r²SCAN run on a-In–Ga–Zn–O with cation ratio In:Ga:Zn = 4:2:3, O atom (bonded to 4 Zn; 3.75 Å from the defect) at an O vacancy holding one H (charge +1; as H on metal; the missing O was bonded to 1 In, 1 Ga and 1 Zn; nearest metals Ga at 2.0 Å, Zn at 2.0 Å, In at 2.2 Å, In at 3.2 Å and In at 3.3 Å) (remark: such values missed their lab check; a learned potential made the glass; includes a lasting rearrangement of the glass) finished: oxygen-17 quadrupolar coupling C_Q = 1.61 MHz, EFG asymmetry parameter η = 0.79
r2SCAN+rVV10 with PBEsol's Born charges and ε∞ run on perovskite CaTiO3 with 6 Y for Ca and 6 Al for Ti in 8 formula units, one quasi-random cell, stress-free, space group Pm, pseudocubic axes a ≤ b ≤ c, single domain at 0 K and fixed strain (remark: this method missed its lab check; the perovskite cell's tilts and polarity may come from its cation order; r2SCAN+rVV10 overestimates undoped CaTiO3's permittivity) finished: smallest principal component of the static permittivity tensor = 19.4, intermediate principal component of the diagonalized static dielectric tensor = 21.3, largest principal zero-frequency dielectric constant = 24.2
r2SCAN-D4//PBE0-D3(BJ) run on gas-phase reaction BCpCl2 → BCl2 + Cp (remark: not checked against measurements) finished: BDE at 298 K = 326.8 kJ/mol
HSE06-D3(BJ)//r2SCAN+rVV10 run on otherwise H-covered Si(001)-2×1 with unrebonded SB steps, reaction C2H2(g) → C2H2* (addition to dangling bonds; one C atom bonds to each site) at two neighbouring atoms of a step's edge (bare Si and bare Si), 4.73 nm² cell (remark: not checked against measurements) finished: energy of reaction, from isolated reactants to product = -3.45 eV
PBEsol run on wurtzite AlN with Mg on 16.7% of the cation sites and Ta on 8.33% of the cation sites, (0001) film at -3% biaxial strain, one quasi-random Al36Mg8Ta4N48 cell, single domain (remark: not checked against measurements) finished: stress-form piezoelectric constant (e33) = 1.19 C/m², stress-form piezoelectric constant (e31) = -0.74 C/m², stress-form piezoelectric constant (e15) = -0.52 C/m², thin-film piezoelectric stress constant e31,f (clamped) = -1.15 C/m²
HSE06-D3(BJ)//r2SCAN+rVV10 run on NiCl2(10-14), reaction Ni(PEt3)* + PEt3(g) → Ni(PEt3)2* at a top Ni atom (originally bonded to 5 Cl), 1.44 nm² cell (remark: not checked against measurements; another spin state is close in energy) finished: reaction energy of the ligand's uptake = -0.16 eV
r2SCAN+rVV10 run on a free-standing (001) film of 6 cation layers cut from anatase (I41/amd) TiO2, 2×2 cell, with 1 × (3 O replaced by 2 N) on each face per 57 Å² cell (remark: not checked against measurements) finished: interlayer separation Δz between cation planes 1 and 2 (plane 1 at the surface, two-face average) = 2.197 Å, interlayer separation Δz between cation planes 2 and 3 (plane 1 at the surface, two-face average) = 2.385 Å, interlayer separation Δz between cation planes 3 and 4 (plane 1 at the surface, two-face average) = 2.392 Å
r2SCAN+rVV10 run on 6-cation-layer unsupported (101) slab of polar Pmn2_1 HfO₂, indexed on a 3.4 × 5.1 × 3.8 Å cell, 1×2 cell, with 1 × (O²⁻ added on the positive face and O²⁻ taken off on the negative face) per 52 Å² cell (remark: not checked against measurements; it may have no barrier to the lower form; only metastable) finished: E_vac(P+ face) − E_vac(P− face) = 0.55 eV
HSE06//r2SCAN+rVV10 run on initially pristine α-Al₂O₃(0001) after substitution of 2 Br for each of 2.9 O atoms per nm², reaction O(surface) + 2 HBr(g) → 2 Br(surface) + H2O(g), lateral cell area of 1.37 nm² (remark: not checked against measurements; a rebuilt layer, which a real surface needn't reach) finished: mean ΔE_rxn from zero up to this coverage = -1.44 eV, average reaction energy from 0.7 per nm² to this coverage = -1.36 eV
LAK on r2SCAN geometries run on amorphous InGaZnO4 (cooled at 3 K/ps), O atom (bonded to 1 Ga and 2 Zn; 3.61 Å from the defect) at an O vacancy (charge 0; the missing O was bonded to 3 In and 1 Zn; nearest metals In at 1.4 Å, In at 2.0 Å, In at 2.7 Å, Zn at 2.7 Å and Ga at 3.1 Å) (remark: such values missed their lab check; a learned potential made the glass; it may ionize in a larger cell) finished: oxygen-17 quadrupolar coupling C_Q = 4.46 MHz
harmonic transition-state theory on optB88-vdW//rev-vdW-DF2 run on the reaction CH3CH2CH3* → CH3CH2CH2* + H* on Al-terminated θ-CuAl2(001) (remark: the same calculation in rev-vdW-DF2 missed its lab check on barriers) finished: log10 of the forward rate constant in s⁻¹ at 200 °C = -2.3, log10 of the forward rate constant in s⁻¹ at 300 °C = 0.2, log10 of the forward rate constant in s⁻¹ at 400 °C = 1.9, log10 of the reverse rate constant in s⁻¹ at 300 °C, per site at unit coverages = 1.8, common logarithm of the reaction probability per molecule striking the surface from the gas at 300 °C = -12.0
PBEsol run on NiAl(110) / cubic 3C-SiC(111) (Si-terminated) coincidence interface containing interstitial N, area per solute 1.16 nm², supercell with 10:14 surface cells, rotation angle 10.9°, in-plane strains in SiC of 1.4% and -0.6% (remark: the same calculation in r2SCAN missed its lab check; an idealized interface, with no sites tried inside the SiC; includes a transfer of charge that parted faces wouldn't have) finished: change in Griffith work of interfacial separation per solute atom (Rice-Wang, negative if embrittling), solute on the SiC fracture surface = -0.40 eV
HSE06 run on baddeleyite (ZrO₂), chlorine atom occupying an oxygen lattice site (Cl_O), Wyckoff 4e, first shell of 3 Zr + 1 O, mean neighbour distance 2.21 Å, atoms exchanged with the pure elements (remark: a lower state may be missing; not checked against measurements) finished: formation energy ΔEf with the Fermi level at the center of the bandgap = 3.29 eV, q minimizing the formation energy E_f(q) at EF = Eg/2 above the VBM = 1 e, E_form at the VBM (q = +1) = 0.65 eV
r²SCAN run on SrHg₃ in P6₃/mmc finished: unit-cell parameter a = 6.986 Å, unit-cell edge length c = 5.158 Å [expt.: a = 6.906, c = 5.106 Å (Ni3Sn type)]
r2SCAN+rVV10 run on bare W(110), reaction Mo(PhEt)2 → C16H19Mo* + H* (by C-H scission; Mo(PhEt)2 = bis(ethylbenzene)molybdenum) at a full inhibitor layer of trimethoxy(propyl)silane (bound by Si(nPr)(OMe)3 → SiC5H13O2* + CH2O* + ½ H2; 2.0 per nm²), 1.48 nm² cell (remark: not checked against measurements; the inhibitors move aside, over an unknown barrier) finished: ETS relative to the separated reactants = 1.46 eV, activation barrier from the adsorbed state = 2.33 eV, ΔETS, inhibited minus uninhibited surface, each at its best site = 5.36 eV, ΔE_rxn (separated reactants → adsorbed products) = 0.79 eV
r²SCAN run on amorphous In-Ga-Zn oxide (In:Ga:Zn = 1:3:6), Zn atom (neighbours O at 1.94, 1.96 and 2.05 Å; nearest metal Zn at 2.81 Å; 1.9 Å from the defect) with the most spin in its sphere at an O vacancy holding one H (charge 0; as H on metal; the missing O was bonded to 1 In, 1 Ga and 2 Zn; nearest metals Zn at 1.7 Å, Zn at 1.9 Å, Ga at 2.2 Å, In at 2.3 Å and Zn at 2.8 Å) (remark: not checked against measurements; a learned potential made the glass; it may ionize in a larger cell; the isotropic part lacks core polarization; this form is never the stable one in HSE06) finished: isotropic value of the ⁶⁷Zn hyperfine A tensor = 362 MHz, smallest-magnitude principal component of the zinc-67 hyperfine interaction = 353 MHz, ⁶⁷Zn hyperfine principal value (intermediate in magnitude) = 354 MHz, principal value of A(⁶⁷Zn) with the largest magnitude = 379 MHz